Pt_i in LiNbO3-type lithium tantalate was studied in hybrid DFT (HSE06) (remark: a lower state may be missing; spin-orbit coupling matters here, and is left out; less sure for a partly filled d or f shell; the host's gap is unsure; the guest may have taken a host atom's site; this method missed its lab check), where its (4+/2+) charge transition level above the VBM equals 3.18 eV, its (4+/2+) charge transition level below the CBM equals 2.25 eV, its (2+/0) charge transition level above the VBM equals 3.42 eV and its (2+/0) charge transition level below the CBM equals 2.01 eV.
Within DD-RSH-CAM, Li_Hf in HZO [Cmmm] is found to have a (+/0) charge transition level above the VBM of 1.69 eV and a donor ionization energy (+/0) of 4.83 eV.
Pt_i in indium aluminum arsenide (InAl3As4) [P-43m] (an ordered alloy) was studied in G0W0@r2SCAN + r2SCAN relaxation energies (remark: a lower state may be missing; spin-orbit coupling matters here, and is left out; less sure for a partly filled d or f shell; not converged with the cell's size; not checked against measurements), where its (+/0) charge transition level above the VBM equals 0.49 eV.
P_i in cristobalite-like germanium diselenide [I-42d] was studied in r2SCAN+rVV10 with HSE06 band edges (remark: a lower state may be missing; the guest may have taken a host atom's site; a charge may not be stable; an unsure finite-size correction), where its (3+/+) charge transition level above the VBM equals 0.10 eV and its (3+/+) charge transition level below the CBM equals 2.28 eV.
O_i in Al4Sb3As [P-43m] (an ordered alloy) was studied in G0W0@r2SCAN + r2SCAN+rVV10 relaxation energies (remark: a lower state may be missing; spin-orbit coupling matters here, and is left out; not converged with the cell's size; not checked against measurements), where its (+/0) charge transition level above the VBM equals 0.10 eV.
The P_In-Si_In associate in zinc-blende indium phosphide [F-43m] (in its lowest form at each charge) was studied in DD-r2SCAN (remark: the pair may not be bound), where its (3+/2+) charge transition level above the VBM equals 0.26 eV, its pressure coefficient of the (+3/+2) transition level relative to the valence band maximum equals 5 meV/GPa and its pressure dependence of the (+3/+2) level depth below EC, d(EC − ET)/dP equals 82 meV/GPa.
Within hybrid DFT (HSE06), Pt_In in wurtzite indium nitride [P6_3mc] (remark: an unsure finite-size correction; spin-orbit coupling matters here, and is left out; less sure for a partly filled d or f shell; a charge may not be stable; a lower state may be missing; this method missed its lab check) is found to have a (3+/2+) charge transition level above the VBM of 0.21 eV and a (3+/2+) charge transition level below the CBM of 0.47 eV.
Within DD-r2SCAN, Br_O in monoclinic gallium oxide (on the O site with 3 Ga neighbours at a mean 1.91 Å, net spin 1 μB at charge +2 and 0 μB at charge +1) (remark: one charge is never the lowest (negative U)) is found to have a (2+/+) charge transition level above the VBM of 0.92 eV and a (2+/+) charge transition level below the CBM of 4.62 eV.
Ba on Hf's site next to N on O's site in monoclinic HfO2 [P21/c] (in its lowest form at each charge) was studied in DFT (r2SCAN) (remark: not checked against measurements), where its (2+/-) charge transition level above the VBM equals 1.19 eV, its pressure coefficient of the (+2/-1) transition level relative to the valence band maximum equals 10 meV/GPa and its pressure dependence of the (+2/-1) level depth below EC, d(EC − ET)/dP equals -4 meV/GPa.
Within HISS, a vacancy of O next to a vacancy of O in alpha-quartz SiO2 [P3221] (net spin 0 μB at charge +2 and 1 μB at charge +1) (remark: one charge is never the lowest (negative U); an unsure charge correction; this method missed its lab check) is found to have a (2+/+) charge transition level above the VBM of 4.29 eV and a (2+/+) charge transition level below the CBM of 4.69 eV.
a nearest-neighbor Cl_S–Cl_S pair on opposite sides of a free-standing 2H-WS2 monolayer was studied in rev-vdW-DF2 (remark: such values missed their lab check), where its (2+/+) charge transition level above the VBM equals 0.17 eV, its (2+/+) charge transition level below the CBM equals 1.69 eV, its (+2/+1) transition level referenced to vacuum equals -5.76 eV, its (+/0) charge transition level above the VBM equals 0.72 eV, its donor ionization energy (+/0) equals 1.15 eV and its (+1/0) transition level referenced to vacuum equals -5.21 eV.
Within DD-RSH-CAM, Ar_i in gallium aluminum phosphide (Ga3AlP4) [P-43m] (an ordered alloy) (remark: the carriers may be the host's own; a lower state may be missing; this method missed its lab check) is found to have a (2+/0) charge transition level above the VBM of 0.69 eV and a (2+/0) charge transition level below the CBM of 1.69 eV.
Within r2SCAN with HSE06 band edges, Cu_i in rutile germanium dioxide (remark: a lower state may be missing; less sure for a partly filled d or f shell; an unsure finite-size correction; the host's gap may be too narrow) is found to have a (3+/2+) charge transition level above the VBM of 0.36 eV and a (3+/2+) charge transition level below the CBM of 3.39 eV.
substitutional Zr on the Se site in freestanding 2H-WSe2 monolayer was studied in dielectric-dependent range-separated hybrid r2SCAN (remark: such values missed their lab check), where its (+/0) charge transition level above the VBM equals 0.42 eV, its donor ionization energy (+/0) equals 2.16 eV and its (+1/0) transition level referenced to vacuum equals -5.35 eV.
Within DFT (r2SCAN), As_O in wurtzite zinc oxide [P6_3mc] (net spin 1 μB at charge +4 and 0 μB at charge +3) (remark: it has rearranged away from the named sites; one charge is never the lowest (negative U); the same atoms are lower as another defect; an unsure charge correction; one charge would lose its carrier to a band; this method missed its lab check) is found to have a (4+/3+) charge transition level above the VBM of -0.35 eV and a (4+/3+) charge transition level below the CBM of 1.61 eV.
Mo on Al's site in wurtzite AlN [P63mc] (net spin 1 μB at charge +2 and 2 μB at charge +1) was studied in DD-r2SCAN, where its (2+/+) charge transition level above the VBM equals 1.95 eV and its (2+/+) charge transition level below the CBM equals 4.70 eV.